{"compound": "trigonal GeSi5C2 (11-20) surface", "space_group": "P3m1, #156", "system": "8.4 Å film", "method": "HSEsol", "remark": "doubtful: this k-mesh is coarse for a metal", "EA [eV]": 4.49}